Formula & Symmetry & Case & Method & Result \\
\hline
monoclinic InGaAl4N6 & No. 8 & - & r2SCAN & bulk modulus B_0 194 GPa \\
RuNi & - & (101) film, about 8 Å thick ({111} on the underlying cubic axes), with Cu for the outermost Ni & LDA & near-Fermi-level density of states (DOS, window half-width ≈ 0.2 eV) 1.308 states/eV per atom \\